Calculated properties

Calculations on interstitial H in amorphous In-Ga-O with an In/Ga atomic ratio of 1/1 (180-atom cell, configuration 3) with HISS + transition-state theory with r2SCAN prefactors (remark: a learned potential made the glass; the activation energy is too high, to judge by measurements) yield a log10 of the defect's diffusivity in cm²/s (charge +1, at 100 °C) of -20.0, a log10 of the defect's diffusivity in cm²/s (charge +1, at 200 °C) of -15.9 and a log10 of the defect's diffusivity in cm²/s (charge +1, at 300 °C) of -13.3.